With r²SCAN, we obtain for ordered TaZrInAl0.5Ga0.5 [P4mm, tetragonal] (superlattice period 2 + 2) (remark: doubtful: differences from other cells or methods may come from unequal k-meshes, smearings or other settings) a DOS within ~0.4 eV of E_F of 0.421 states/eV per atom.

With HSE, we obtain for Ag2 Al1 In1 La1 [I4mm, tetragonal] (superlattice period 1 + 1) a DOS within ~0.4 eV of E_F of 0.483 states/eV per atom.

Calculations on Al1 Au1 Zn1 [P4/mmm, tetragonal] (superlattice period 4 + 4) with DFT-LDA yield a DOS within ~0.4 eV of E_F of 0.314 states/eV per atom.

Calculations on Ba2 Cu1 Pt1 [R3m, rhombohedral] with SCAN+rVV10 yield a DOS within ~0.4 eV of E_F of 0.689 states/eV per atom.

With r²SCAN, we obtain for N1 Nb1 Ta1 Zr1 [P2_1/m, monoclinic] (superlattice period 2 + 2) a DOS within ~0.4 eV of E_F of 0.673 states/eV per atom.

With AM05, we obtain for TiFe2Al [Fm-3m] a DOS within ~0.4 eV of E_F of 0.931 states/eV per atom, a spin polarisation of the electronic states near the Fermi level of -51.17 % and a largest on-site spin moment of 0.584 μ_B.

With GGA-PBEsol, we obtain for gamma-MoC a DOS within ~0.4 eV of E_F of 0.232 states/eV per atom.

Calculations on CoFeAl4 [P4/mmm] with r²SCAN yield a DOS within ~0.4 eV of E_F of 0.191 states/eV per atom, a spin polarisation of the electronic states near the Fermi level of 70.85 % and a largest on-site spin moment of 0.921 μ_B.

Calculations on ordered Zr2Te0.25Se0.5S0.25 [Cm, monoclinic] (superlattice period 1 + 1) with optPBE-vdW yield a DOS within ~0.4 eV of E_F of 0.593 states/eV per atom.

Calculations on Fe3 Nb1 Pt3 Ti1 [Pmm2, orthorhombic] (superlattice period 1 + 1) with GGA-PBEsol yield a DOS within ~0.4 eV of E_F of 0.775 states/eV per atom, a spin polarisation of the electronic states near the Fermi level of -51.46 % and a largest on-site spin moment of 2.367 μ_B.

With r²SCAN, we obtain for Ba1 Ni1 S3 [P6_3/mmc, hexagonal] (remark: doubtful: the average over energy may be far from the value at the Fermi level itself, and can even change the other way) a DOS within ~0.4 eV of E_F of 0.346 states/eV per atom.

Calculations on SrCaIr2 [Pmc21] with GGA-PBEsol yield a DOS within ~0.4 eV of E_F of 0.571 states/eV per atom.